DFT results

[DFT-PBEsol] half-Heusler LiMgBi: G_VRH = 22.68 GPa, modulus of elasticity (Hill average) = 55.72 GPa, elastic stiffness constant C11 = 58.78 GPa, elastic stiffness constant C12 = 21.94 GPa, elastic stiffness constant C44 = 26.06 GPa
[SevenNet-l3i5 (machine-learned potential)] NaBaZrTaO₆ [F-43m]: G_VRH = 81.58 GPa, modulus of elasticity (Hill average) = 210.2 GPa, elastic stiffness constant C11 = 333.0 GPa, elastic stiffness constant C12 = 82.14 GPa, elastic stiffness constant C44 = 60.74 GPa, Poisson's ratio (Hill) = 0.289
[PET-OMat-S (machine-learned potential)] CoNi₇Si₃Ge [Pm]: G_VRH = 66.37 GPa, modulus of elasticity (Hill average) = 178.3 GPa
[DFT-PBEsol] In₂PSb [P3m1]: G_VRH = 23.47 GPa, modulus of elasticity (Hill average) = 61.11 GPa, elastic stiffness constant C11 = 85.70 GPa, elastic stiffness constant C12 = 36.73 GPa, elastic stiffness constant C13 = 29.95 GPa, elastic stiffness constant C33 = 98.71 GPa